DFT results

We ran DFT (PBEsol) on a neutral vacant Ti site ($\mathrm{Va_{Ti}}$) in LiNbO3-type TiMnO$_{3}$ (40-atom cell) and found that its mean outward shift of the defect site's first shell of neighbours is 0.222 Å and its largest shift of a host atom is 0.366 Å.